Calculated properties

Q: What does HSE06 hybrid DFT give for tetragonal TiZr₃HfN₅ [I4mm]?
A: The formation energy is -1.79 eV atom⁻¹.